Computed values

MgCd2ZnS4 (Pm), neutral native sulfur interstitial (S_{i}), -1.2% biaxial strain in the (001) plane ({10-10} of the parent hexagonal lattice), 32-atom supercell by r2SCAN0 → theoretical largest eigenvalue gap in the neighborhood of the Fermi level 3.859 eV, theoretical E_gap (HOMO-LUMO) 3.859 eV
wurtzite zinc monoxide (P6_3mc) by HSE06@PBE → theoretical largest eigenvalue gap in the neighborhood of the Fermi level 2.475 eV, theoretical E_gap (HOMO-LUMO) 2.475 eV [measured: band gap = 3.2 eV (wurtzite)]